Calculated properties

Task: estimate the HISS result for TaMo₈ [I4/mmm, tetragonal].
Answer: theoretical band gap 0.00 eV

Q: What does PET-MAD-S 1.6 (machine-learned potential) give for TiV2Mo [Fm-3m]?
A: The lowest optical phonon at the zone centre (negative if imaginary) is 194.7 cm⁻¹.